Simulation summary

the gas-phase dissociative electron attachment e⁻ + ZnF(acac) → Zn(acac)⁻ + F (acac: acetylacetonato) was studied in r²SCAN-D4//ωB97X-D3(BJ) (remark: not checked against measurements), where its thermochemical threshold E<sub>th</sub>(0 K) equals 4.00 eV.
The reaction OH(surface) + 1/2 Cl2(g) → Cl(surface) + 1/2 O2(g) + 1/2 H2(g) on hydroxylated bixbyite Y<sub>2</sub>O<sub>3</sub>(111), with 3.1 bridging OH per nm², after replacing 1.0 OH per nm² by Cl (1.94 nm² surface cell) was studied in r²SCAN+rVV10 (remark: not checked against measurements), where its mean reaction energy between zero coverage and this coverage equals 0.44 eV.
The reaction SiHCl* → Si* + HCl(g) (elimination from an adsorbed fragment; the group's Cl leaves with one of its own H atoms) bridging the two atoms of one dimer (Si and Si) on clean Si(001)-(2×1) apart from the reaction site (2.36 nm² surface cell) was studied in RPBE//r²SCAN+rVV10 (remark: not checked against measurements), where its overall reaction energy, products separated equals 2.09 eV.
Within r²SCAN+rVV10, the reaction Si-O + H2O → Si-OH + H-O of one molecule with one Si-O bond in Si<sub>2</sub>N<sub>2</sub>O (amorphous) (at the TS for a typical Si–O bond with length 1.64 Å and Si–O–Si angle 128°, attacked Si having 1 O and 3 N neighbors, leaving O having 2 Si) (remark: a learned potential made the glass; the attacked bond doesn't fully break) is found to have an atoms-in-molecules (AIM) charge on the Si undergoing attack of 3.10 e, a Bader charge of the leaving oxygen of -1.54 e, a Bader charge on the O atom of the molecule of -1.42 e and a Bader effective charge of the H atom that undergoes transfer of 0.66 e.
the reaction SiCl3* → SiCl2* + Cl* on Rh(111) was studied in optB88-vdW//rev-vdW-DF2 (remark: the same calculation in rev-vdW-DF2 missed its lab check), where its forward activation barrier from the adsorbed reactant equals 0.13 eV.
Within ωB97M-V//ωB97X-D3(BJ), the gas-phase dissociative ionization e⁻ + WFCl3 → WFCl2⁺ + Cl + 2 e⁻ (remark: not checked against measurements; a ground state's spin is unsure) is found to have a thermochemical threshold E<sub>th</sub>(0 K) of 12.12 eV.
an OH adsorbate layer on Si-terminated IrSi(011), indexed with b < a < c (surface cell area 1.57 nm²) was studied in rev-vdW-DF2 (remark: not checked against measurements), where its average formation energy per adsorbate with respect to H<sub>2</sub>O and H<sub>2</sub> gases, 0.6 adsorbates/nm² equals -1.25 eV, its average formation energy per adsorbate with respect to H<sub>2</sub>O and H<sub>2</sub> gases, 2.5 adsorbates/nm² equals -1.28 eV, its average formation energy per adsorbate with respect to H<sub>2</sub>O and H<sub>2</sub> gases, 5.1 adsorbates/nm² equals -1.31 eV and its average formation energy per adsorbate with respect to H<sub>2</sub>O and H<sub>2</sub> gases, 5.7 adsorbates/nm² equals -1.17 eV.
The (N<sub>C</sub> + H<sub>i</sub>) complex in 3C-SiC (space group F-43m, no. 216) (global-minimum configuration found for each charge state) was studied in hybrid DFT (HSE06) (remark: the pair may not be bound; not checked against measurements), where its min eig(P<sub>ij</sub>), elastic dipole tensor, q = +2, E<sub>F</sub> − E<sub>VBM</sub> = 0 (positive for expansion) equals -4.7 eV, its intermediate principal value of the elastic dipole tensor (positive = expansive) for charge state +2, Fermi level at the VBM equals 0.3 eV and its largest principal elastic dipole component, q = +2, Fermi level referenced to and set at the VBM (positive sign for lattice dilation) equals 2.1 eV.